crystal & symmetry & case & functional & remark & result \\
\hline
Li5La5Si4N12 & P-4b2 & interstitial H & r2SCAN with HSE06 band edges & further charges may be stable & (+/−) thermodynamic transition level above the valence band edge 2.39 eV; (+/−) thermodynamic transition level below the conduction band edge 1.15 eV \\
Zn3BeTe4 & I-42m, no. 121 & fluorine atom occupying a tellurium lattice site & HSE06 & - & (+/−) thermodynamic transition level above the valence band edge 1.42 eV; (+/−) thermodynamic transition level below the conduction band edge 1.36 eV; (−/2−) thermodynamic transition level above the valence band edge 2.24 eV; (−/2−) thermodynamic transition level below the conduction band edge 0.55 eV; (2−/3−) thermodynamic transition level above the valence band edge 2.66 eV; (2−/3−) thermodynamic transition level below the conduction band edge 0.12 eV \\
anti-K2NiF4-type K4OBr2 & - & (1 0 1) surface, outermost layer a half layer of K, subsurface Br & r2SCAN+rVV10 & - & surface formation energy 0.3 J m⁻² \\
RuxGe1−xO2 (x = 0.5) & P42/mnm, no. 136 & random solid solution & r2SCAN & - & E_f -1.5 eV per atom \\